Simulation summary

Sr3Ca3GeO8 [C2/m, No. 12]
functional: SevenNet-0+D3(BJ) (machine-learned potential)
VRH shear modulus G: 56.18 GPa
VRH Young's modulus: 141.5 GPa
maximum zone-centre phonon frequency ω_max of the modelled cell: 522.6 cm⁻¹
mixing energy relative to Ca6GeO8 and Sr6GeO8 in the Fm-3m structure: 30.05 meV per atom
polycrystalline Poisson's ratio ν (Hill average): 0.260
v_L (polycrystal): 6.411 km s⁻¹